an isolated pair of neutral I and Ir atoms (lowest electronic state found, spin-unrestricted) was studied in scalar-relativistic r2SCAN, where its mean-square total spin ⟨S²⟩ at a distance of 0.9 Å equals 0.00, its mean-square total spin ⟨S²⟩ at a distance of 1 Å equals 0.00, its mean-square total spin ⟨S²⟩ at a distance of 1.1 Å equals 0.00, its mean-square total spin ⟨S²⟩ at a distance of 1.2 Å equals 2.01, its mean-square total spin ⟨S²⟩ at a distance of 1.3 Å equals 2.01 and its mean-square total spin ⟨S²⟩ at a distance of 1.4 Å equals 2.01.
an isolated pair of neutral F and Ca atoms (lowest electronic state found, spin-unrestricted) was studied in scalar-relativistic r2SCAN, where its mean-square total spin ⟨S²⟩ at a distance of 0.125 Å equals 0.75, its mean-square total spin ⟨S²⟩ at a distance of 0.15 Å equals 0.75, its mean-square total spin ⟨S²⟩ at a distance of 0.2 Å equals 0.75, its mean-square total spin ⟨S²⟩ at a distance of 0.25 Å equals 0.75, its mean-square total spin ⟨S²⟩ at a distance of 0.3 Å equals 0.76 and its mean-square total spin ⟨S²⟩ at a distance of 0.35 Å equals 0.76.
Within scalar-relativistic r2SCAN, an isolated pair of neutral Cu and Tc atoms (lowest electronic state found, spin-unrestricted) is found to have a mean-square total spin ⟨S²⟩ at a distance of 0.3 Å of 2.01, a mean-square total spin ⟨S²⟩ at a distance of 0.35 Å of 2.01, a mean-square total spin ⟨S²⟩ at a distance of 0.4 Å of 0.00, a mean-square total spin ⟨S²⟩ at a distance of 0.45 Å of 0.00, a mean-square total spin ⟨S²⟩ at a distance of 0.5 Å of 2.01 and a mean-square total spin ⟨S²⟩ at a distance of 0.6 Å of 2.02.
the gallium–barium neutral-atom pair in isolation (for the lowest-energy unrestricted determinant found) was studied in scalar-relativistic r2SCAN, where its mean-square total spin ⟨S²⟩ at a distance of 0.7 Å equals 3.77, its mean-square total spin ⟨S²⟩ at a distance of 0.8 Å equals 3.78, its mean-square total spin ⟨S²⟩ at a distance of 0.9 Å equals 0.77, its mean-square total spin ⟨S²⟩ at a distance of 1 Å equals 0.77, its mean-square total spin ⟨S²⟩ at a distance of 1.1 Å equals 0.76 and its mean-square total spin ⟨S²⟩ at a distance of 1.2 Å equals 0.76.
Within scalar-relativistic r2SCAN, the rhodium–lutetium neutral-atom pair in isolation (for the lowest-energy unrestricted determinant found) is found to have a mean-square total spin ⟨S²⟩ at a distance of 0.35 Å of 0.00, a mean-square total spin ⟨S²⟩ at a distance of 0.4 Å of 2.01, a mean-square total spin ⟨S²⟩ at a distance of 0.45 Å of 2.01, a mean-square total spin ⟨S²⟩ at a distance of 0.5 Å of 2.01, a mean-square total spin ⟨S²⟩ at a distance of 0.6 Å of 2.00 and a mean-square total spin ⟨S²⟩ at a distance of 0.7 Å of 2.00.
an isolated pair of neutral Pt atoms (lowest electronic state found, spin-unrestricted) was studied in scalar-relativistic r2SCAN, where its mean-square total spin ⟨S²⟩ at a distance of 1 Å equals 2.01, its mean-square total spin ⟨S²⟩ at a distance of 1.1 Å equals 2.01, its mean-square total spin ⟨S²⟩ at a distance of 1.2 Å equals 2.01, its mean-square total spin ⟨S²⟩ at a distance of 1.3 Å equals 2.01, its mean-square total spin ⟨S²⟩ at a distance of 1.4 Å equals 2.02 and its mean-square total spin ⟨S²⟩ at a distance of 1.5 Å equals 2.05.
Within scalar-relativistic r2SCAN, the bromine–rubidium neutral-atom pair in isolation (for the lowest-energy unrestricted determinant found) is found to have a mean-square total spin ⟨S²⟩ at a distance of 0.7 Å of 2.00, a mean-square total spin ⟨S²⟩ at a distance of 0.8 Å of 2.00, a mean-square total spin ⟨S²⟩ at a distance of 0.9 Å of 2.00, a mean-square total spin ⟨S²⟩ at a distance of 1 Å of 2.00, a mean-square total spin ⟨S²⟩ at a distance of 1.1 Å of 2.00 and a mean-square total spin ⟨S²⟩ at a distance of 1.2 Å of 2.00.
the argon–mercury neutral-atom pair in isolation (for the lowest-energy unrestricted determinant found) was studied in scalar-relativistic r2SCAN, where its mean-square total spin ⟨S²⟩ at a distance of 3.5 Å equals 0.00.
the selenium–tin neutral-atom pair in isolation (for the lowest-energy unrestricted determinant found) was studied in scalar-relativistic r2SCAN, where its mean-square total spin ⟨S²⟩ at a distance of 0.3 Å equals 2.00, its mean-square total spin ⟨S²⟩ at a distance of 0.35 Å equals 0.00, its mean-square total spin ⟨S²⟩ at a distance of 0.4 Å equals 2.00, its mean-square total spin ⟨S²⟩ at a distance of 0.45 Å equals 6.00, its mean-square total spin ⟨S²⟩ at a distance of 0.5 Å equals 1.01 and its mean-square total spin ⟨S²⟩ at a distance of 0.6 Å equals 2.01.
the neon–cesium neutral-atom pair in isolation (for the lowest-energy unrestricted determinant found) was studied in scalar-relativistic r2SCAN, where its mean-square total spin ⟨S²⟩ at a distance of 0.2 Å equals 0.75, its mean-square total spin ⟨S²⟩ at a distance of 0.25 Å equals 0.75, its mean-square total spin ⟨S²⟩ at a distance of 0.3 Å equals 0.75, its mean-square total spin ⟨S²⟩ at a distance of 0.4 Å equals 3.75, its mean-square total spin ⟨S²⟩ at a distance of 0.45 Å equals 3.76 and its mean-square total spin ⟨S²⟩ at a distance of 0.5 Å equals 3.77.
Within scalar-relativistic r2SCAN, an isolated pair of neutral Be and P atoms (lowest electronic state found, spin-unrestricted) is found to have a mean-square total spin ⟨S²⟩ at a distance of 0.07 Å of 0.75, a mean-square total spin ⟨S²⟩ at a distance of 0.1 Å of 0.75, a mean-square total spin ⟨S²⟩ at a distance of 0.125 Å of 0.75, a mean-square total spin ⟨S²⟩ at a distance of 0.15 Å of 0.75, a mean-square total spin ⟨S²⟩ at a distance of 0.2 Å of 0.75 and a mean-square total spin ⟨S²⟩ at a distance of 0.25 Å of 0.75.
Within scalar-relativistic r2SCAN, the chromium–manganese neutral-atom pair in isolation (for the lowest-energy unrestricted determinant found) is found to have a mean-square total spin ⟨S²⟩ at a distance of 0.2 Å of 4.32, a mean-square total spin ⟨S²⟩ at a distance of 0.25 Å of 0.76, a mean-square total spin ⟨S²⟩ at a distance of 0.3 Å of 0.76, a mean-square total spin ⟨S²⟩ at a distance of 0.35 Å of 0.76, a mean-square total spin ⟨S²⟩ at a distance of 0.4 Å of 0.77 and a mean-square total spin ⟨S²⟩ at a distance of 0.45 Å of 0.76.
Within scalar-relativistic r2SCAN, the sulfur–selenium neutral-atom pair in isolation (for the lowest-energy unrestricted determinant found) is found to have a mean-square total spin ⟨S²⟩ at a distance of 1.1 Å of 2.01, a mean-square total spin ⟨S²⟩ at a distance of 1.2 Å of 2.01, a mean-square total spin ⟨S²⟩ at a distance of 1.3 Å of 2.01, a mean-square total spin ⟨S²⟩ at a distance of 1.4 Å of 2.01, a mean-square total spin ⟨S²⟩ at a distance of 1.5 Å of 2.01 and a mean-square total spin ⟨S²⟩ at a distance of 1.6 Å of 2.01.
Within scalar-relativistic r2SCAN, the zinc–palladium neutral-atom pair in isolation (for the lowest-energy unrestricted determinant found) is found to have a mean-square total spin ⟨S²⟩ at a distance of 0.7 Å of 0.00, a mean-square total spin ⟨S²⟩ at a distance of 0.8 Å of 0.00, a mean-square total spin ⟨S²⟩ at a distance of 0.9 Å of 0.00, a mean-square total spin ⟨S²⟩ at a distance of 1 Å of 0.00, a mean-square total spin ⟨S²⟩ at a distance of 1.1 Å of 0.00 and a mean-square total spin ⟨S²⟩ at a distance of 1.2 Å of 0.00.
an isolated pair of neutral Ar and Y atoms (lowest electronic state found, spin-unrestricted) was studied in scalar-relativistic r2SCAN, where its mean-square total spin ⟨S²⟩ at a distance of 3.25 Å equals 1.22 and its mean-square total spin ⟨S²⟩ at a distance of 3.5 Å equals 1.21.
the selenium–iodine neutral-atom pair in isolation (for the lowest-energy unrestricted determinant found) was studied in scalar-relativistic r2SCAN, where its mean-square total spin ⟨S²⟩ at a distance of 0.3 Å equals 3.77, its mean-square total spin ⟨S²⟩ at a distance of 0.35 Å equals 3.76, its mean-square total spin ⟨S²⟩ at a distance of 0.4 Å equals 3.75, its mean-square total spin ⟨S²⟩ at a distance of 0.45 Å equals 3.75, its mean-square total spin ⟨S²⟩ at a distance of 0.5 Å equals 8.76 and its mean-square total spin ⟨S²⟩ at a distance of 0.6 Å equals 8.76.
the tin–cesium neutral-atom pair in isolation (for the lowest-energy unrestricted determinant found) was studied in scalar-relativistic r2SCAN, where its mean-square total spin ⟨S²⟩ at a distance of 2.4 Å equals 0.76, its mean-square total spin ⟨S²⟩ at a distance of 2.6 Å equals 3.75, its mean-square total spin ⟨S²⟩ at a distance of 2.8 Å equals 3.75 and its mean-square total spin ⟨S²⟩ at a distance of 3 Å equals 3.75.
the argon–barium neutral-atom pair in isolation (for the lowest-energy unrestricted determinant found) was studied in scalar-relativistic r2SCAN, where its mean-square total spin ⟨S²⟩ at a distance of 0.6 Å equals 0.00, its mean-square total spin ⟨S²⟩ at a distance of 0.7 Å equals 0.00, its mean-square total spin ⟨S²⟩ at a distance of 0.8 Å equals 0.00, its mean-square total spin ⟨S²⟩ at a distance of 0.9 Å equals 0.00, its mean-square total spin ⟨S²⟩ at a distance of 1 Å equals 2.03 and its mean-square total spin ⟨S²⟩ at a distance of 1.1 Å equals 6.01.
Within scalar-relativistic r2SCAN, the chlorine–iridium neutral-atom pair in isolation (for the lowest-energy unrestricted determinant found) is found to have a mean-square total spin ⟨S²⟩ at a distance of 0.7 Å of 0.00, a mean-square total spin ⟨S²⟩ at a distance of 0.8 Å of 0.00, a mean-square total spin ⟨S²⟩ at a distance of 0.9 Å of 2.01, a mean-square total spin ⟨S²⟩ at a distance of 1 Å of 2.01, a mean-square total spin ⟨S²⟩ at a distance of 1.1 Å of 2.01 and a mean-square total spin ⟨S²⟩ at a distance of 1.2 Å of 2.01.
Within scalar-relativistic r2SCAN, the helium–bromine neutral-atom pair in isolation (for the lowest-energy unrestricted determinant found) is found to have a mean-square total spin ⟨S²⟩ at a distance of 2.2 Å of 0.75, a mean-square total spin ⟨S²⟩ at a distance of 2.4 Å of 0.75, a mean-square total spin ⟨S²⟩ at a distance of 2.6 Å of 0.75 and a mean-square total spin ⟨S²⟩ at a distance of 2.8 Å of 0.75.
the titanium–antimony neutral-atom pair in isolation (for the lowest-energy unrestricted determinant found) was studied in scalar-relativistic r2SCAN, where its mean-square total spin ⟨S²⟩ at a distance of 0.6 Å equals 0.76, its mean-square total spin ⟨S²⟩ at a distance of 0.7 Å equals 0.76, its mean-square total spin ⟨S²⟩ at a distance of 0.8 Å equals 0.76, its mean-square total spin ⟨S²⟩ at a distance of 0.9 Å equals 0.77, its mean-square total spin ⟨S²⟩ at a distance of 1 Å equals 0.75 and its mean-square total spin ⟨S²⟩ at a distance of 1.1 Å equals 0.76.
Within scalar-relativistic r2SCAN, the zinc–osmium neutral-atom pair in isolation (for the lowest-energy unrestricted determinant found) is found to have a mean-square total spin ⟨S²⟩ at a distance of 2.4 Å of 6.07.
Within scalar-relativistic r2SCAN, the calcium–palladium neutral-atom pair in isolation (for the lowest-energy unrestricted determinant found) is found to have a mean-square total spin ⟨S²⟩ at a distance of 2 Å of 0.00.
the argon–calcium neutral-atom pair in isolation (for the lowest-energy unrestricted determinant found) was studied in scalar-relativistic r2SCAN, where its mean-square total spin ⟨S²⟩ at a distance of 1.1 Å equals 2.11, its mean-square total spin ⟨S²⟩ at a distance of 1.2 Å equals 0.00, its mean-square total spin ⟨S²⟩ at a distance of 1.3 Å equals 0.00, its mean-square total spin ⟨S²⟩ at a distance of 1.4 Å equals 0.00, its mean-square total spin ⟨S²⟩ at a distance of 1.5 Å equals 0.00 and its mean-square total spin ⟨S²⟩ at a distance of 1.6 Å equals 0.00.